Simulation summary

crystal & case & method & remark & percolation barrier for permeation through the glass, measured from the free gas [eV] & overall diffusion barrier along the optimal minimum-energy path (MEP) through the glass, referenced to the lowest-energy site [eV] \\
\hline
amorphous phase of SiO2 & one H2O molecule, bottleneck geometry for a single cell: centre to nearest atom of the empty glass 2.11 Å, shortest guest–glass separation H···O 1.79 Å & r2SCAN on r2SCAN+rVV10 geometries & the same calculation in r2SCAN+rVV10 missed its lab check on average over such films; a learned potential made the glass & 0.34 & 0.63 \\
porous organosilicate glass (SiCOH) with two methyl groups to three Si (modelled as Si27C18O45H54) & one HCl molecule, at one cell's bottleneck, centred 3.18 Å from the nearest atom of the undisturbed glass, closest contact H to H 2.12 Å & PBE0-D3(BJ) on r2SCAN+rVV10 geometries & not checked against measurements; the glass is a bond-switching model; the top is approximate, as no saddle converged & -0.20 & 0.22 \\